Calculated properties

At the r2SCAN level, AuLiO (Fddd, orthorhombic) (remark: without LO-TO splitting) shows an ω_max(Γ) of 519 cm^-1. At the r2SCAN+rVV10 level, L12 Fe3Pd (Pm-3m) (remark: doubtful: it includes the strain energy of another functional's geometry) shows a formation energy of 0.0 eV/atom. At the MACE-MPA-0 (machine-learned potential) level, N₅Ta₄V (P6̄m2, hexagonal) ((0001) in-plane biaxial strain of +0.8%) shows a strain energy E_s of 2.984 meV atom⁻¹ and a direction-averaged in-plane stress σ_ip (positive for tension) of 5.669 GPa. At the rev-vdW-DF2 level, LaNaO₆Sn₂ (I4̄2m, tetragonal) (remark: doubtful: it includes the strain energy of another functional's geometry) shows a formation energy of -2.3 eV/atom.